Calculated properties

## TiSiC2 (space group P63mc), under 20 GPa
r²SCAN results
ΔV/V: -8.672 %

## IrPt3Rh4 (space group R-3m), under 4.5 GPa
r²SCAN results
ΔV/V: -1.485 %

## Y2ZrN3 (space group P-3m1), at 12 GPa
r²SCAN results
ΔV/V: -5.237 %

## Al5N2PAs2 (space group R3m), under 2 GPa
r²SCAN results
ΔV/V: -1.884 %

## IrNiCu (space group I4mm), at 5 GPa
r²SCAN results
ΔV/V: -2.026 %

## ordered AlP0.8As0.2 (space group I-4), under 1.5 GPa
r²SCAN results
ΔV/V: -1.633 %

## FeRh2In (space group P4/mmm), under 3 GPa
r²SCAN results
ΔV/V: -1.556 %

## InGa6P7 (space group R3m), under 2 GPa
r²SCAN results
ΔV/V: -2.246 %

## ordered In0.5Ga0.5N (space group R-3m), under 6 GPa
r²SCAN results
ΔV/V: -2.648 %

## In2GaP3 (space group I-4m2), under 1 GPa
r²SCAN results
ΔV/V: -1.314 %

## MgZn3Se2Te2 (space group P3m1), at 4 GPa
HSE06 results
ΔV/V: -6.772 %

## ordered Si0.5Ge0.1Sn0.4 (space group R3m), under 1 GPa
r²SCAN results
ΔV/V: -1.464 %

## 3R-MoTe2 (space group R3m), at 3 GPa
r2SCAN+rVV10 results
ΔV/V: -6.510 %

## V2Fe (space group P-3m1), at 7.5 GPa
r²SCAN results
ΔV/V: -2.928 %

## CSe (space group Pnma), under 1 GPa
r2SCAN+D3(BJ) results
ΔV/V: -12.66 %

## ordered Cd0.2Zn0.8Se0.8Te0.2 (space group R3m), under 1 GPa
r²SCAN results
ΔV/V: -1.671 %

## Sr2CdI6 (space group P-31m), under 3 GPa
HSE06+D3 results
ΔV/V: -15.63 %

## Na2CaGeCl6 (space group R3), under 1 GPa
r²SCAN results
ΔV/V: -3.123 %

## InGa2P2As (space group I-4m2), under 1.5 GPa
r²SCAN results
ΔV/V: -1.853 %

## ordered TlCd0.5Zn0.5F3 (space group P4/mmm), under 6 GPa
r²SCAN results
ΔV/V: -6.553 %

## BeCd4S5 (space group I-4), at 1 GPa
r²SCAN results
ΔV/V: -1.437 %

## B6O (space group R-3m), under 6 GPa
r²SCAN results
ΔV/V: -2.431 %

## Ba2TaSnO6 (space group P4/mmm), under 4 GPa
r²SCAN results
ΔV/V: -3.076 %

## Ca2PtGaO6 (space group R-3), at 8 GPa
r²SCAN results
ΔV/V: -4.042 %